First-principles data

Q: What does HSE06 give for the (010) surface of SiSn (Imm2) (11.1 Å film, hydrogen-capped)?
A: The EA is 3.59 eV.

Task: estimate the r2SCAN result for the (111) surface of antifluorite Li2Se (10.3 Å film).
Answer: EA 1.00 eV

Task: estimate the rev-vdW-DF2 result for a sheet of monoclinic Ge2SSe (P21/m) (2 layers).
Answer: EA 3.71 eV

Q: What does PBE give for the (11-20) surface of rhombohedral Al2Ga2SbAs3 (R3m) (10.4 Å film)?
A: The EA is 4.24 eV.

Task: estimate the PBE+D3(BJ) result for a sheet of BiSbS3 (R3m) (3 layers) (remark: doubtful).
Answer: EA 5.18 eV

Task: estimate the PBEsol result for the (010) surface of GaAl2P2As (Imm2) (5.9 Å film).
Answer: EA 5.01 eV

Task: estimate the r2SCAN result for the (001) surface of monoclinic Ge2Si (C2/c) (9.7 Å film, hydrogen-capped).
Answer: EA 3.46 eV

Task: estimate the r²SCAN+rVV10 result for the (11-20) surface of La3YO6 (P3m1) (5.8 Å film).
Answer: EA 1.05 eV

Task: estimate the PBE result for the (11-20) surface of trigonal HgCd2S2Se (P3m1) (4.3 Å film).
Answer: EA 4.09 eV

Q: What does PBEsol give for a sheet of Bi2Te2S?
A: The EA is 4.55 eV.

Task: estimate the PBE result for a sheet of Hf3ZrS4Se4 (P3m1) (1 layer).
Answer: EA 5.13 eV

Task: estimate the PBEsol result for the (11-20) surface of CuPt-ordered In2PAs (6.3 Å film).
Answer: EA 4.61 eV

Q: What does LDA give for a sheet of alpha-GaGeTe (2 layers)?
A: The EA is 4.51 eV.

Q: What does HSE03 give for a (010) film of AlIn3Sc2N6 (about 10 Å thick (on the ordered crystal's own axes))?
A: The EA is 3.26 eV.

Task: estimate the HSE06@PBE result for a sheet of SnGeS2 (Pmc21) (2 layers) (remark: doubtful).
Answer: EA 2.93 eV

Task: estimate the HSE06 result for a niobium-for-molybdenum substitution in a sheet of MoS2 (1 in 12).
Answer: EA 5.94 eV